Computed values

Compound  Symmetry  Functional  Result
triclinic AlGa8  P-1, no. 2  r²SCAN  Ga 4s PDOS at EF (states/eV/Ga atom) 0.087; Ga 4p PDOS at EF (states/eV/Ga atom) 0.25; Al 3p PDOS at EF (states/eV/Al atom) 0.19
hexagonal Al6IrGe2  P-62m, no. 189  r²SCAN  Ir 5d PDOS at EF (states/eV/Ir atom) 0.10; Al 3p PDOS at EF (states/eV/Al atom) 0.11; Ge 4s PDOS at EF (states/eV/Ge atom) 0.008; Ge 4p PDOS at EF (states/eV/Ge atom) 0.13
trigonal Ga2Pt2LaSr  P-3m1, no. 164  r²SCAN  Sr 4d PDOS at EF (states/eV/Sr atom) 0.41; La 5d PDOS at EF (states/eV/La atom) 0.66; La 4f PDOS at EF (states/eV/La atom) 0.099; Pt 5d PDOS at EF (states/eV/Pt atom) 0.25; Ga 4s PDOS at EF (states/eV/Ga atom) 0.043; Ga 4p PDOS at EF (states/eV/Ga atom) 0.71
La6Ge3TeSe2  C2/m  r2SCAN+rVV10  La 5d PDOS at EF (states/eV/La atom) 0.10; La 4f PDOS at EF (states/eV/La atom) 0.025; Ge 4s PDOS at EF (states/eV/Ge atom) 0.00; Ge 4p PDOS at EF (states/eV/Ge atom) 0.20; Te 5s PDOS at EF (states/eV/Te atom) 0.00; Te 5p PDOS at EF (states/eV/Te atom) 0.045
hexagonal Ag3Y7  P63mc, no. 186  r²SCAN  Y 4d PDOS at EF (states/eV/Y atom) 0.98; Ag 4d PDOS at EF (states/eV/Ag atom) 0.035
hexagonal InPtTh  P-62m, no. 189  r²SCAN  Th 6d PDOS at EF (states/eV/Th atom) 0.57; Th 5f PDOS at EF (states/eV/Th atom) 0.15; Pt 5d PDOS at EF (states/eV/Pt atom) 0.094; In 5s PDOS at EF (states/eV/In atom) 0.015; In 5p PDOS at EF (states/eV/In atom) 0.25
rhombohedral Cu3Pt4  R3, no. 146  r²SCAN  Pt 5d PDOS at EF (states/eV/Pt atom) 1.13; Cu 3d PDOS at EF (states/eV/Cu atom) 0.24
monoclinic Pd6NiCo2  C2/m, no. 12  r²SCAN  Co 3d PDOS at EF (states/eV/Co atom) 0.96; Ni 3d PDOS at EF (states/eV/Ni atom) 0.96; Pd 4d PDOS at EF (states/eV/Pd atom) 0.50
monoclinic Zn2Ni3Ca2  C2/m, no. 12  r²SCAN  Ca 3d PDOS at EF (states/eV/Ca atom) 0.29; Ni 3d PDOS at EF (states/eV/Ni atom) 0.59; Zn 3d PDOS at EF (states/eV/Zn atom) 0.008
orthorhombic NaSiP  Cmcm, no. 63  r²SCAN  Si 3p PDOS at EF (states/eV/Si atom) 0.053; P 3p PDOS at EF (states/eV/P atom) 0.066
orthorhombic Pt3Rh  Cmmm, no. 65  r²SCAN  Rh 4d PDOS at EF (states/eV/Rh atom) 1.91; Pt 5d PDOS at EF (states/eV/Pt atom) 1.18
tetragonal FeBON  P4/nmm, no. 129  r²SCAN  Fe 3d PDOS at EF (states/eV/Fe atom) 0.25; B 2p PDOS at EF (states/eV/B atom) 0.047; O 2p PDOS at EF (states/eV/O atom) 0.002; N 2p PDOS at EF (states/eV/N atom) 0.006